DFT results

## 4H-SiC, F_C–Si_C, 4H polytype, charge 0, spin 1/2, on the quasi-cubic site of C and the quasi-cubic site of C, about C1 symmetry, nucleus: Si with 2 C at 1.88 to 1.91 Å and 2 Si at 2.21 to 2.45 Å, 3.21 Å from the atom with the most spin
HSE06 results
remark: the isotropic part lacks core polarization
weakest principal silicon-29 hyperfine coupling: -58.4 MHz
intermediate-magnitude principal value of the ²⁹Si hyperfine tensor: -63.0 MHz
²⁹Si HF tensor principal value Aii (largest in magnitude): -71.9 MHz

## α-quartz SiO₂ (P3₂21), Hf_Si–S_O, charge -1, spin 1/2, about C1 symmetry, nucleus: Si with 4 O at 1.60 to 1.62 Å, 4.89 Å from the atom with the most spin
HSE06 results
remark: this charge is never the stable one; the isotropic part lacks core polarization
weakest principal silicon-29 hyperfine coupling: -37.7 MHz
intermediate-magnitude principal value of the ²⁹Si hyperfine tensor: -37.7 MHz
²⁹Si HF tensor principal value Aii (largest in magnitude): -42.9 MHz

## beta-Si3N4 (P63/m), interstitial Rh, charge -2, spin 1/2, about C3h symmetry, nucleus: Si with 4 N at 1.77 to 1.85 Å and 1 Rh at 2.47 Å, 2.47 Å from the atom with the most spin, mean of 3 alike
HSE06 results
remark: this charge is never the stable one; the isotropic part lacks core polarization
weakest principal silicon-29 hyperfine coupling: -29.0 MHz
intermediate-magnitude principal value of the ²⁹Si hyperfine tensor: -29.2 MHz
²⁹Si HF tensor principal value Aii (largest in magnitude): -50.2 MHz